Simulation summary

Calculations on a Cl atom (bonded to Al, and to Mo of the surface; one of 2 alike) of intact adsorbed AlCl3 on 0.5 ML O(3-fold hollow)/Mo(110)-(2×1) (surface coverage 0.89 nm⁻²) with RPBE ΔSCF on r2SCAN+rVV10 geometries (remark: not checked against measurements; at best metastable, as a reacted form is lower) yield a core-level Cl 2p3/2 binding-energy shift (relative to Cl bonded to Al in gaseous AlCl3, after adding the adsorbate-free surface's work function) of -2.24 eV.